DFT results

DFT-r2SCAN run on stannite Cu2ZnGeSe4, +2% biaxial strain in the (001) plane finished: lowest optical phonon frequency at Γ (imaginary shown as negative) = 62.95 cm-1
PET-OMat-S (machine-learned potential) run on SrAl2C2 (P-3m1) finished: lowest optical phonon frequency at Γ (imaginary shown as negative) = 138.0 cm-1, κl,avg (300 K) = 17.93 W m-1 K-1, κph(300 K) perpendicular to the c axis = 21.44 W m-1 K-1, κL along the c axis at 300 K = 10.92 W m-1 K-1, κl,avg (300 K, no isotope scattering) = 18.13 W m-1 K-1
DFT-PBEsol run on SrPbLaTaO6 (Cm) finished: lowest optical phonon frequency at Γ (imaginary shown as negative) = -38.72 cm-1, ⟨ε∞⟩ = 5.341, n_avg (long-wavelength limit, mean over directions) = 2.311
DFT-PBEsol run on Nb2VAu9 (P-3m1) finished: lowest optical phonon frequency at Γ (imaginary shown as negative) = 38.60 cm-1
DFT-HSE06 run on Zr2Cu2Si2AsP (P4mm) finished: lowest optical phonon frequency at Γ (imaginary shown as negative) = 104.2 cm-1
PBEsol+D3 run on gamma-InSe, +1.5% shear strain between [1-100] and [0001] finished: lowest optical phonon frequency at Γ (imaginary shown as negative) = 39.34 cm-1
DFT-r2SCAN run on PbSnTeSe (P21/m), +1.2% shear strain between [100] and [010] finished: lowest optical phonon frequency at Γ (imaginary shown as negative) = -34.53 cm-1
DFT-r2SCAN run on RuRhCdSn (F-43m) finished: lowest optical phonon frequency at Γ (imaginary shown as negative) = 160.1 cm-1